DFT results

compound & symmetry & case & method & substitutional energy [eV] \\
\hline
HgInGaTe4 & No. 82 & Cd-on-In substitution, on 1 of 5 sublattice sites & DFT-PBE & 0.58 \\
Sc2MnSe4 & No. 141 & Zn-on-Mn substitution, on 1 of 4 sublattice sites & SevenNet-0 (machine-learned potential) & -0.39 \\
Zr3CN & R3c & F substituting for C, 1 in 6 & DFT-r2SCAN & -2.69 \\
Ge7Sn & No. 156 & As-on-Ge substitution (site 6 of 7), on 1 of 28 sublattice sites & DFT (LDA) & 0.35 \\